Computed values

When the magnesium selenide MgSe2 (R-3m) (+3.6% isotropic strain within the (0001) plane) is calculated with r²SCAN (remark: without LO-TO splitting), the highest-frequency Γ mode without LO–TO splitting is 281 cm^-1.
When the cesium lead bromide Cs2PbBr4 (C2/m) (-1% isotropic strain within the (010) plane) is calculated with r²SCAN (remark: without LO-TO splitting), the highest-frequency Γ mode without LO–TO splitting is 127 cm^-1.
We ran GGA-PBEsol on IrRh5Ni3 (P31m) (remark: without LO-TO splitting) and found that its highest-frequency Γ mode without LO–TO splitting is 269 cm^-1.
We ran PET-MAD-S 1.6 (machine-learned potential) on Hf4PtZn intermetallic (P4/mmm) (remark: without LO-TO splitting) and found that its highest-frequency Γ mode without LO–TO splitting is 162 cm^-1.
When C2N3Nb4V (P-6m2) is calculated with GGA-PBEsol (remark: without LO-TO splitting), the highest-frequency Γ mode without LO–TO splitting is 681 cm^-1.
When AlB2P4Sb (Pm) is calculated with GGA-PBEsol (remark: without LO-TO splitting), the highest-frequency Γ mode without LO–TO splitting is 681 cm^-1.
When Sc2CH2 (P-3m1) (+1% isotropic strain within the (0001) plane) is calculated with HSE (remark: without LO-TO splitting), the highest-frequency Γ mode without LO–TO splitting is 1177 cm^-1.
When As2Cd2Ge2P2PbSn (P1) (+1.6% isotropic strain within the (100) plane) is calculated with GGA-PBEsol (remark: without LO-TO splitting), the highest-frequency Γ mode without LO–TO splitting is 318 cm^-1.